First-principles data

amorphous 2:1:2 indium-gallium-zinc oxide, Ga atom (bonded to 5 O; 3.86 Å from the defect) at an O vacancy holding one H (charge +1; as H on metal; the missing O was bonded to 2 In and 2 Zn; nearest metals Zn at 1.8 Å, Zn at 1.9 Å, In at 2.2 Å, In at 2.6 Å and Ga at 3.4 Å) | r2SCAN (remark: such values missed their lab check; a learned potential made the glass) | C_Q (e²qQ/h) of ⁷¹Ga 11.7 MHz | η_Q 0.67